First-principles data

formula; case; theory; remark; shift of the vacuum level by the adsorbate (relative to the adsorbate-free surface) [eV]
α-cristobalite SiO2(101) slab with single (Q3) silanols at a coverage of 4.9 nm⁻²; adsorbed product of the step O-Hf(OEt)3* + H2O → O-Hf(OH)(OEt)2* + EtOH (earlier: Hf(OEt)4 monomer binds at O-H and loses OEt as EtOH), coverage 0.61 per nm²; r²SCAN on r²SCAN+rVV10 geometries; the product may have lower forms; -0.46
a-HfO2 with OH coverage of 6.7 nm⁻²; intact adsorbed InMe3, coverage 0.84 per nm²; r²SCAN on r²SCAN+rVV10 geometries; one small patch, and a learned potential made the glass; 0.53
Si(111), with one CH3 on each top Si atom; reacted BF3 (split into CH3BF2 (with CH3 from the slab, with no bond to the surface) and F (on Si)), coverage 0.87 per nm²; r²SCAN on r²SCAN+rVV10 geometries; other products may be lower; 0.15
hydroxylated α-Al2O3(0001) (15.3 bridging OH/nm²); adsorbed product of the step O-H* + (O)2HfCl2* → (O)3HfCl* + HCl (earlier: HfCl4 binds at O-H and loses Cl as HCl, then the grafted group loses Cl as HCl to another O-H), coverage 0.73 per nm²; r²SCAN on r²SCAN+rVV10 geometries; the product may have lower forms; 1.05
InGaZnO4 (amorphous, bare surface); intact adsorbed hexafluoroacetylacetone (enol), coverage 0.86 per nm²; r²SCAN on r²SCAN+rVV10 geometries; "one small patch, and a learned potential made the glass; at best metastable, as a reacted form is lower; a bond of the surface opens"; 0.04
AlN(10-10) slab with each top Al terminated by a single NH2 and each top N by a single H; adsorbed product of the step N-AlMe2* + NH3 → N-AlMe(NH2)* + CH4 (earlier: AlMe3 monomer binds at N-H and loses Me as CH4), coverage 1.08 per nm²; r²SCAN on r²SCAN+rVV10 geometries; the product may have lower forms; 0.06
pristine InP (110) facet; reacted HBr (split into Br (on In) and H (on P)), coverage 0.68 per nm²; r²SCAN on r²SCAN+rVV10 geometries; other products may be lower; 0.31
bare (0001) β-Si3N4; intact adsorbed HBr, coverage 0.67 per nm²; r²SCAN on r²SCAN+rVV10 geometries; "the surface is metastable, as it has a lower form; at best metastable, as a reacted form is lower"; -0.58